Computed values

Heusler AlTaNi2 ((110) single crystal, transport along [1-10], fully diffuse surface scattering (p = 0)) was studied in RPBE + a Boltzmann size-effect model (remark: not checked against measurements; its bulk resistivity comes from a calculation that missed its lab check; the lattice has imaginary phonons at 295 K in one or more functionals), where its line resistivity at 295 K (5 nm CD, aspect ratio 1) equals 87.7 μΩ-cm, its line resistivity at 295 K (10 nm CD, aspect ratio 1) equals 74.0 μΩ-cm and its line resistivity at 295 K (20 nm CD, aspect ratio 1) equals 67.7 μΩ-cm.
F on O's site next to N on O's site in monoclinic ZrO2 (P21/c) (in its lowest form at each charge) was studied in DFT-r2SCAN (remark: not checked against measurements), where its relaxation volume ΔV_rel of the 0 charge state equals 2.4 Å^3, its slope of the defect formation energy versus biaxial strain in the (001) plane (tensile positive) for charge state 0 equals -35 meV/% and its strain coefficient of the formation energy for uniaxial stress along [100], tension positive, charge state q = 0 equals -26 meV/%.